Simulation summary

## Ba$_{2}$BiSbO$_{6}$ in C2/m, (010) surface, 9.0 Å thick
DFT-HSE06 results
surface energy: 0.91 J/m2

## BaMnRuP$_{2}$ in I$\bar{4}$m2, (100) surface, 5.8 Å thick
SevenNet-l3i5 (machine-learned potential) results
surface energy: 0.96 J/m2

## Co$_{2}$Ag$_{2}$Cu$_{3}$ in C2/m, (001) surface, 11.8 Å thick
DFT-r2SCAN results
remark: doubtful: it includes the strain energy of another functional's geometry
surface energy: 1.21 J/m2

## SrNiCu$_{2}$ in R$\bar{3}$m, (10$\bar{1}$0) surface, 5.9 Å thick
r²SCAN+rVV10 results
surface energy: 1.57 J/m2

## BeZn$_{2}$SeTe$_{2}$ in P3m1, (11$\bar{2}$0) surface, 10.2 Å thick
PET-OMAD-S (machine-learned potential) results
surface energy: 0.34 J/m2

## MgGaNO in Pca2$_{1}$, (100) surface, 8.4 Å thick
DFT (LDA) results
remark: doubtful: it includes the strain energy of another functional's geometry
surface energy: 1.71 J/m2

## Fe$_{3}$Ge in Pm$\bar{3}$m, (311) surface, 5.4 Å thick
DFT-r2SCAN results
surface energy: 2.05 J/m2

## Pd$_{2}$NiSb$_{6}$ in P$\bar{3}$1m, (10$\bar{1}$0) surface, 5.7 Å thick
DFT-HSE06 results
remark: doubtful: it includes the strain energy of another functional's geometry
surface energy: 0.64 J/m2